Calculated properties

compound & case & theory & result \\
\hline
the reactant complex of the gas-phase insertion PtCl2(CO)2 + SiH2 → Pt(SiH2Cl)Cl(CO)2 & singlet & ωB97X-D3(BJ) & Pt-Cl bond length (bond that breaks during the reaction) 2.34 Å; bond order (Mayer) of the Pt–Cl bond broken on going from reactants to products 0.59; distance between the Pt and Si atoms that become bonded in the reaction 3.16 Å; MBO of the Pt–Si bond that forms in the reaction 0.13; distance between the Si and Cl atoms that become bonded in the reaction 2.39 Å; MBO of the Si–Cl bond that forms in the reaction 0.57 \\
gas-phase protolysis Pt(CH3)3Cp + HCl → Pt(CH3)2CpCl + CH4 & - & ωB97X-D3(BJ) & r_Pt–Cl (new bond in product 1) 2.31 Å; Pt–Cl Mayer bond order in the first product (new bond) 0.82; Hirshfeld partial charge on the Pt atom of the first product 0.49 e; new H–C bond length in the second product 1.10 Å; Mayer bond order of the new H-C bond in the second product 1.00 \\
protonolysis intermediate (PtCl2(CO)2 + CH3OH → Pt(CH3O)Cl(CO)2 + HCl, gas phase) & multiplicity = 1, with the newly formed Pt-O bond, the pre-existing H-O bond and no other reacting bond & ωB97X-D3(BJ) & Pt-Cl bond length (bond that breaks during the reaction) 3.30 Å; bond order (Mayer) of the Pt–Cl bond broken on going from reactants to products 0.06; H-O bond length (bond that breaks during the reaction) 1.00 Å; bond order (Mayer) of the H–O bond broken on going from reactants to products 0.82; distance between the Pt and O atoms that become bonded in the reaction 2.10 Å; MBO of the Pt–O bond that forms in the reaction 0.42 \\
gaseous PtCl2 & name: platinum dichloride & ωB97X-D3(BJ) & centre-to-ligand Pt–Cl distance 2.159 Å; ∠Cl–Pt–Cl 180 ° \\